Computed values

Compound  Space group  Method  Theoretical electronic band gap [eV]
C20H8Se2  P21/c  AK13  2.16
Nb3O8Sn  P2  DFT-r2SCAN  0.00